First-principles data

compound  symmetry  method  net magnetic moment [μB/atom]
HgCu2SiTe3S  No. 8  HSE06+D3  0.00
Pd6Sr2Si  No. 164  DFT-r2SCAN  0.00
Ta5Ni6Sn6  Cm  DFT-r2SCAN  0.00
CdMg2TeSe2  No. 44  DFT-r2SCAN  0.00
Ti5AlSn3  Pnma  DFT-r2SCAN  0.00
Mg3SiTe  No. 186  r2SCAN+rVV10  0.00
high-temperature WLa2O6  -  DFT-HSE06  0.00
Co7MnAs24  No. 148  DFT-r2SCAN  0.06